Simulation summary

HfMoSe4 (space group Cm) | optB88-vdW (remark: doubtful: it includes the strain energy of another functional's geometry) | ΔE<sub>f</sub> -0.87 eV atom⁻¹
C<sub>5</sub>H<sub>10</sub>N<sub>10</sub>S<sub>2</sub> (space group P-1) | HSE06+D3(BJ) | calculated smallest valence-to-conduction band gap at the same k-point 2.241 eV | G<sub>VRH</sub> 3.60 GPa | isotropic Young's modulus in the Voigt–Reuss–Hill (VRH) scheme 9.39 GPa | Voigt-Reuss-Hill Poisson ratio ν<sub>VRH</sub> 0.305
Ta2Mn4FeIr (space group Pm) | N12 (remark: not the ground state) | total magnetic moment per atom 0.59 μ_B/atom
PbAl2HfO6 (space group Amm2) | SevenNet-l3i5 (machine-learned potential) | mean atomic volume 11.5 A^3/atom
Ti<sub>5</sub>Al<sub>11</sub> (space group P4mm), uniaxial [110] strain of +3.6% | r2SCAN | D(E) averaged from about 0.4 eV below to about 0.4 eV above E<sub>F</sub> 0.449 states/eV per atom | strain-induced change in total energy 12.43 meV/atom | σ<sub>uniaxial</sub> (tensile > 0) 6.911 GPa
NaAu3ZrTe4 (space group P-42m), -1.2% biaxial strain in the (100) plane | PBEsol | calculated smallest valence-to-conduction band gap at the same k-point 0.679 eV
ordered AuCd<sub>0.5</sub>Zn<sub>0.5</sub> (space group I4/mmm) | r2SCAN | D(E) averaged from about 0.2 eV below to about 0.2 eV above E<sub>F</sub> 0.236 states/eV per atom | average Fermi velocity 15.09 10⁵ m/s | E − E(P4/mmm) 51.98 meV/atom
ZrSnS<sub>4</sub> (space group Imm2) | r2SCAN+rVV10 | effective mass of electrons 0.86 mₑ
SrZrSO<sub>6</sub> (space group P312) | HSE06 | crystal density 4.348 g/cc | mean NN distance 1.810 Å | unit cell dimension a 5.102 Å | lattice parameter c 5.200 Å | mean S-site bond distance (CN = 6) 1.666 Å
HfNbPtS<sub>6</sub> (space group P3m1), +2% [11-20] uniaxial strain, lateral dimensions fixed | r2SCAN+D3(BJ) | D(E) averaged from about 0.2 eV below to about 0.2 eV above E<sub>F</sub> 0.269 states/eV per atom | strain-induced change in total energy 3.957 meV/atom | σ<sub>uniaxial</sub> (tensile > 0) 3.262 GPa
VSe (space group P6<sub>3</sub>/mmc), (0001) in-plane biaxial strain of +2% | r2SCAN (remark: not the ground state) | total magnetic moment per atom 1.49 μ_B/atom
SbP<sub>5</sub> (space group Cm), (001) in-plane biaxial strain of -4.5% | r2SCAN+D3(BJ) | unit cell dimension a 12.55 Å | unit-cell parameter b 3.330 Å | lattice parameter c 5.662 Å | crystal density 3.997 g/cc | mean NN distance 2.270 Å | shortest Sb–neighbor distance in the first coordination shell 2.504 Å
NbWAl<sub>10</sub> (space group P312) | PBEsol (remark: without LO-TO splitting) | ω<sub>max</sub>(Γ) 392 cm-1
ordered W<sub>0.5</sub>Mo<sub>0.5</sub>Se<sub>0.25</sub>Te<sub>1.75</sub> (space group P3m1) | HSEsol | calculated smallest valence-to-conduction band gap at the same k-point 0.893 eV
InSe (space group C2/m), (100) in-plane biaxial strain of -1% | optPBE-vdW | orientationally averaged effective hole mass (harmonic average) 0.298 mₑ | strain-induced change in total energy 0.831 meV/atom | average in-plane normal stress (+ tensile, − compressive) -0.445 GPa; vs experiment: unstrained InSe (hexagonal): hole mass = 0.5 m_e (in the basal plane)
Ba<sub>5</sub>Sb<sub>2</sub>OTe (space group P4/mmm) | HSE06 | mean atomic volume 38.5 A^3/atom
ScZr<sub>8</sub> (space group P6/mmm) | PBEsol | calculated E<sub>g</sub> 0.00 eV
HfNb<sub>4</sub>CN<sub>4</sub> (space group R3m) | SCAN+rVV10 (remark: doubtful: it includes the strain energy of another functional's geometry) | ΔE<sub>f</sub> -1.27 eV atom⁻¹
MnFe<sub>6</sub>Ge<sub>6</sub> (space group P6/mmm), uniaxial [11-20] strain of +1% | PBEsol | mean atomic volume 12.8 A^3/atom
WAs4 (space group C2/c) | HSE06 | calculated E<sub>g</sub> 0.00 eV
YCo<sub>2</sub>P<sub>2</sub> (space group P4/nmm) | r2SCAN | crystal density 6.497 g/cc | mean NN distance 2.385 Å | unit cell dimension a 3.912 Å | lattice parameter c 8.975 Å | average distance from the Co site to its first coordination shell 2.250 Å
InAlO3 (space group R3c), -0.5% biaxial strain in the (0001) plane | evGW@r2SCAN | calculated smallest valence-to-conduction band gap at the same k-point 4.995 eV
Nb<sub>4</sub>CrCuB<sub>4</sub> (space group P4/m) | MACE-MPA-0 (machine-learned potential) | G<sub>VRH</sub> 137.8 GPa | isotropic Young's modulus in the Voigt–Reuss–Hill (VRH) scheme 353.9 GPa | c<sub>11</sub> 403.7 GPa | c<sub>12</sub> 191.7 GPa | c<sub>13</sub> 210.9 GPa | c<sub>33</sub> 425.7 GPa
Pb2HgSTeSe (space group Cm) | optPBE-vdW | orientationally averaged effective hole mass (harmonic average) 0.373 mₑ
Sr2ScAuO6 (space group Fm-3m) | QSGW | calculated smallest valence-to-conduction band gap at the same k-point 4.323 eV
CrBrI<sub>2</sub> (space group Amm2) | LDA (remark: not the ground state) | maximum local spin moment 3.317 Bohr magnetons
V7Ru (space group Im-3m) | rMS-RPBEl | D(E) averaged from about 0.2 eV below to about 0.2 eV above E<sub>F</sub> 1.408 states/eV per atom
Y<sub>2</sub>Ni<sub>4</sub>AlGe<sub>3</sub> (space group P-4m2), uniaxial [100] strain of +1.5% | PBEsol | mean atomic volume 15.6 A^3/atom
PtSn<sub>2</sub>V<sub>2</sub>S<sub>10</sub> (space group P-3m1) | PBEsol | near-E<sub>F</sub> spin polarization 73.50 % | maximum local spin moment 1.126 Bohr magnetons
RuRhNi<sub>2</sub>Cu<sub>8</sub> (space group I4/mmm) | r2SCAN (remark: doubtful) | near-E<sub>F</sub> spin polarization -3.68 %
W4Ru2CoCu (space group Amm2) | PBEsol | D(E) averaged from about 0.2 eV below to about 0.2 eV above E<sub>F</sub> 0.719 states/eV per atom
YAgPb (space group P6<sub>3</sub>/mmc) | r2SCAN | ΔE<sub>f</sub> -0.47 eV atom⁻¹